Computed values

Calculations on N substituting for O (next to 2 Ti) in Ba3TaTi2O9 (space group P-3m1) (1 in 18) with r²SCAN (remark: doubtful) yield a mean density of states in a window of roughly ±0.4 eV centred on E_F of 0.143 states/eV per atom.